Computed values

1. FeRh(100) [Pm-3m]/Si(100) [Fd-3m] stack: r2SCAN+rVV10 shortest distance across the interface 2.30 angstrom, interface dipole potential step ΔV -0.50 eV
2. amorphous Al0.9Zr0.1O1.33N0.15 on SiGe: dielectric-dependent PBE0 (remark: a learned potential made the glass; this method failed its lab check) calculated band gap of the dielectric 6.533 eV
3. Cr(110)/MgF2(110) stack: r2SCAN+rVV10 interfacial separation 1.87 angstrom
4. Cs(111) [Im-3m]/Fe2O3(0001) [R-3c] stack: r2SCAN+rVV10 shortest distance across the interface 2.67 angstrom, interface dipole potential step ΔV -1.62 eV